BiNa₃O₄ (space group P2/c), (011) facet by DFT-r2SCAN → surface energy 0.68 J/m²
PtY₂As₂ (space group P6₃/mmc), (11-28) facet by DFT-r2SCAN → surface energy 1.09 J/m²
Co3Si5 (space group R-3m), (10-17) surface, no spin by DFT-r2SCAN → surface energy 1.77 J/m²
SnMn₄NbTiSb (space group P4/mmm), (001) facet by DFT-r2SCAN → surface energy 1.12 J/m²
La3AlO (space group Pm-3m), (111) surface by r²SCAN+rVV10 → surface energy 1.22 J/m²
Be₃FeH₄ (space group P-43m), (110) facet, no spin by DFT-PBEsol (remark: perhaps lowered by a distortion) → surface energy 1.01 J/m²
TlKBr₄ (space group Pnma), (102) facet by r²SCAN+rVV10 (remark: perhaps lowered by a distortion) → surface energy 0.17 J/m²
ordered Sr₀.₅Ca₀.₅AgBi (space group P2₁/m), (21-1) facet by r²SCAN+rVV10 → surface energy 0.72 J/m²
NiMnZr (space group Amm2), (101) facet by DFT-r2SCAN → surface energy 2.08 J/m²
CuFe2HfC2O4F12 (space group C2/c), (110) surface by r²SCAN+rVV10 (remark: may be polar) → surface energy 0.47 J/m²
Zn₂Hf₃ (space group I4/mmm), (110) facet by DFT-r2SCAN → surface energy 2.01 J/m²
NdCsTe₄ (space group P4/nbm), (111) facet by r²SCAN+rVV10 (remark: perhaps lowered by a distortion) → surface energy 0.43 J/m²
Zr₂P₄O₁₁F₆ (space group P2₁/m), (10-1) facet by r²SCAN+rVV10 (remark: perhaps lowered by a distortion) → surface energy 0.14 J/m²
GaBiO₃ (space group Pmc2₁), (120) facet by DFT-r2SCAN → surface energy 0.88 J/m²
LaCo2Ir2B4 (space group P-4), (100) surface by DFT-r2SCAN → surface energy 1.55 J/m²
Hg3BeSe4 (space group I-42m), (110) surface by r²SCAN+rVV10 → surface energy 0.38 J/m²
AlMn₂YGe (space group I4mm), (112) facet by DFT-r2SCAN → surface energy 1.33 J/m²
PtGa (space group P213), (100) surface by DFT-r2SCAN → surface energy 1.15 J/m²
MnThSi₂ (space group Cmcm), (010) facet by DFT-r2SCAN → surface energy 1.20 J/m²
MnO (space group I-4m2), (100) surface by DFT-r2SCAN → surface energy 1.12 J/m²
AlNiCo₃Si₃ (space group R3), (11-20) facet, no spin by DFT-r2SCAN → surface energy 2.31 J/m²
Cs2NbVS5 (space group Cm), (110) surface by DFT-r2SCAN → surface energy 0.17 J/m²
CdIn2GeAs4 (space group I-4), (001) surface by r²SCAN+rVV10 → surface energy 0.88 J/m²
Co₂Pa (space group I4₁/amd), (105) facet by DFT-r2SCAN → surface energy 1.19 J/m²